DFT results

1. AsTeSe₂ [P1]: r²SCAN+D4 G-modulus 4 GPa, E 11 GPa